{"formula": "tetragonal Y2HfInN", "sg": "P4/mmm", "xc": "rev-vdW-DF2", "mean density of states in a window of roughly ±0.2 eV centred on EF [states/eV per atom]": 0.710}
{"formula": "orthorhombic Mg2Zn2S3Te", "sg": "Amm2", "case": "[010] axis strained uniaxially by -3.6%", "xc": "r2SCAN+D3(BJ)", "E_strained − E_unstrained [meV atom⁻¹]": 6.855, "σ_uniaxial (tensile > 0) [GPa]": -2.685}
{"formula": "YAlO3", "sg": "Pnma", "case": "-2.4% biaxial strain in the (001) plane", "xc": "r2SCAN", "static dielectric constant ε0": 16, "experiment": "unstrained YAlO3 (orthorhombic, Pnma): static permittivity 16 (at 1 MHz)"}
{"formula": "tetragonal BaCu2P2", "sg": "P4/nmm", "xc": "LDA (VWN)", "theoretical electronic band gap [eV]": 0.0}
{"formula": "orthorhombic Sr2RhZn", "sg": "Amm2", "xc": "PET-MAD-S 1.6 (machine-learned potential)", "ΔHf [eV atom⁻¹]": -0.3}
{"formula": "rhombohedral Ba4TeSe3", "sg": "R-3m", "xc": "PBEsol", "me* [mₑ]": 0.39}
{"formula": "orthorhombic IrPtAl2", "sg": "Cmme", "case": "in the IrCuAl2 lattice", "xc": "r2SCAN", "electron-phonon coupling constant λ": 0.355, "average distance an electron travels between collisions at 300 K [nm]": 7.924}
{"formula": "tetragonal NbVRu2", "sg": "P4/mmm", "xc": "PBEsol+SOC", "mean density of states in a window of roughly ±0.2 eV centred on EF [states/eV per atom]": 1.575}
{"formula": "cubic barium aluminum tantalate (Ba2AlTaO6)", "sg": "Fm-3m", "xc": "r2SCAN", "remark": "without LO-TO splitting", "top zone-centre optical mode [cm^-1]": 782}
{"formula": "orthorhombic CoPd3Si8", "sg": "Cmmm", "case": "in the CoNi3Si8 lattice", "xc": "SOGGA", "mean density of states in a window of roughly ±0.4 eV centred on EF [states/eV per atom]": 0.134}
{"formula": "rhombohedral Al5P4Sb", "sg": "R3m", "case": "ε_biax = +0.5% in the (0001) plane", "xc": "PET-OMAD-S (machine-learned potential)", "orientation-averaged phonon thermal conductivity at 300 K [W/(m·K)]": 24.96, "phonon thermal conductivity κph in the plane normal to c at 300 K [W/(m·K)]": 32.05, "mean κ_lat of the monoisotopic crystal at T = 300 K [W/(m·K)]": 25.10}
{"formula": "tetragonal YNiSiN", "sg": "P4/nmm", "xc": "LDA", "cell volume per atom [Å³ per atom]": 13}
{"formula": "tetragonal La4Pd3O8", "sg": "I4/mmm", "case": "ε_biax = -0.8% in the (001) plane", "xc": "HSE06", "cell volume per atom [Å³ per atom]": 14}
{"formula": "tetragonal Rb2MgCdAs2", "sg": "P-4m2", "case": "in the K2MgCdAs2 lattice", "xc": "LDA", "theoretical lowest direct bandgap [eV]": 0.540}
{"formula": "tetragonal Ba4AsP", "sg": "P4/mmm", "xc": "LDA", "cell volume per atom [Å³ per atom]": 36}
{"formula": "monoclinic AuBO2", "sg": "Cc", "xc": "GW (G0W0 from r2SCAN)", "theoretical electronic band gap [eV]": 2.7}